Simulation summary

PoTeSe4 [C2] by r2SCAN+D3(BJ) → mean bond length at the Te site for 2-fold coordination 2.644 angstrom, mean bond length at the Po site for 2-fold coordination 2.741 angstrom
ordered InGaTe$_{0.5}$S$_{2.5}$ [Cm] by r2SCAN+D3(BJ) → mean bond length at the Te site for 2-fold coordination 2.574 angstrom, mean bond length at the S site for 2-fold coordination 2.416 angstrom
Ge2TeS2 [Cc] by DFT (PBEsol) → mean bond length at the Te site for 2-fold coordination 2.617 angstrom
ordered Ga$_{1.5}$Al$_{0.5}$Se$_{0.5}$Te$_{2.5}$ [Cm] by r2SCAN meta-GGA → mean bond length at the Te site for 2-fold coordination 2.643 angstrom